## NbFe2Ru (space group F-43m)
r²SCAN results
wavelength (dip in reflectance): 570 nm
reflectance (dip in reflectance): 55 %

## tetragonal LaPPd2Pt (space group P4/nmm)
r²SCAN results
wavelength (dip in reflectance): 590 nm
reflectance (dip in reflectance): 43 %

## cubic Lu3NTl (space group Pm-3m)
r²SCAN results
wavelength (dip in reflectance): 480 nm
reflectance (dip in reflectance): 46 %

## tetragonal B2CoLaRu (space group I-4m2)
r²SCAN results
wavelength (dip in reflectance): 450 nm
reflectance (dip in reflectance): 37 %